Simulation summary

| formula | symmetry | case | functional | remark | result |
|---|---|---|---|---|---|
| SiO2 on Si(001) under 1.5% biaxial tension | - | Si atom (bonded to 1 H at 1.46 Å, 1 O at 1.64 Å and 2 Si at 2.35 to 2.36 Å; 0.7 Å into the Si from the interface) in a stack | HSE06 ΔSCF | atoms' shifts narrowly missed their lab check; one small model of the interface; the frozen core made Si's shifts 12% too large in test molecules | Si 2p chemical shift from the average binding energy in the bulk-like region of the elemental Si 0.91 eV |
| Cu | Fm-3m | free-standing 3.1 nm thick (111) film, 15 atomic layers, with 9 H atoms/nm² adsorbed in an ordered layer on the top face, 300 K, current along [1-21] | DFT (r2SCAN) | not checked against measurements | width-normalised Sharvin conductance GSh/W 36.0 G₀/nm; Sharvin conductance per unit area 0.901 ×10¹⁵ S/m²; ballistic conductance per unit area relative to bulk 0.799; fraction of bulk conductivity at the same constant scattering time 0.602; G_bal/G_bal,clean along the same crystal direction 0.829 |